First-principles data

InGaB2N4 in Amm2, +3.6% uniaxial strain along [010] / r²SCAN / lowest zone-centre optic mode frequency (negative when imaginary): -274.5 cm^-1 / average electronic part of the relative permittivity: 5.948 / polarization-averaged long-wavelength refractive index: 2.439
monoclinic ordered Sn0.25Si0.125Ge0.625 in Cm, +3% biaxial strain in the (001) plane, other dimensions held / r²SCAN / lowest zone-centre optic mode frequency (negative when imaginary): 53.98 cm^-1